According to PBEsol, a (11-20) film of SrMgZn2Ge2 (about 9 Å thick (on the ordered crystal's own axes), with Ag for the outermost Zn) has a vacuum work function of 3.91 eV.
According to r2SCAN, CuAgNb2O6 (P21) has a D_calc of 6.478 g/cm³, an avg. NN distance rNN of 1.955 angstrom, an a-axis length of 5.612 angstrom, a b lattice parameter of 5.307 angstrom, a unit-cell parameter c of 7.819 angstrom and a conventional unit-cell parameter β of 93.77 °.
At the r2SCAN level, Ga3PtAg12 (Im-3m, No. 229) shows a ΔEf of 0.01 eV/atom.
At the PBEsol level, La9Ga4 (I4/m, No. 87) shows a mean atomic volume of 28.9 Å3/atom.
At the HSE06 level, BaSn2Te3 (C2/c, No. 15) shows a mean atomic volume of 37.2 Å3/atom.
At the r2SCAN level, Ti4C2AsP (P-6m2, No. 187) shows a calculated bandgap of 0.00 eV.
According to HSE06, a neutral ytterbium vacancy (V_Yb) in AlB2-type ytterbium diboride (54-atom cell, B-rich) (remark: doubtful: it includes the strain energy of another functional's geometry) has an E_form of 2.95 eV.
At the r²SCAN+rVV10 level, manganese incorporated on the molybdenum sublattice (Mn_Mo) in 2H-molybdenum(IV) telluride (P63/mmc, No. 194) (1 in 8) shows a net spin magnetic moment per cell of 1 Bohr magnetons and a largest local magnetic moment (spin contribution) of 3.191 Bohr magnetons.
According to GAM, a neutral Ti vacancy (site 2 of 2) in Cu2Ti3O8 (C2/m) (26-atom cell, from the pure elements) (remark: not the ground state; doubtful: it includes the strain energy of another functional's geometry) has an E_form of 11.50 eV.
According to LDA, neutral antisite germanium on the ruthenium sublattice (Ge_Ru) in Ca2RuNiGe2 (P-4m2, No. 115) (24-atom cell, from the pure elements) (remark: doubtful: it includes the strain energy of another functional's geometry) has an E_form of 0.26 eV.
According to rVV10, TiTe2 (R-3m) (remark: doubtful: it relaxed to a cell whose proportions differ from the given one's by over 8%) has an average DOS within approximately ±0.4 eV of the Fermi level of 0.577 states/eV per atom.
At the r2SCAN level, TiV3N4 (Pm-3m, No. 221) shows a calculated bandgap of 0.00 eV.
At the r2SCAN level, RbPtO6I(11-20) (P312, No. 149) (5.2 Å film) shows a CBM depth below vacuum of 4.72 eV.
At the PBEsol level, iron incorporated on the nickel sublattice (Fe_Ni) (site 2 of 2) in Sc4CoNi3 (P4/mmm, No. 123) (1 in 12) shows a ΔE_sub of 0.74 eV.
At the r²SCAN+rVV10 level, tin dichloride (SnCl2) (C2/m, No. 12) shows an average interlayer spacing of 5.091 angstrom.
According to HSE12+SOC, Ba3MgGe2(0 1 0) (Ibam, No. 72) (7.7 Å film) has a CBM depth below vacuum of 1.60 eV.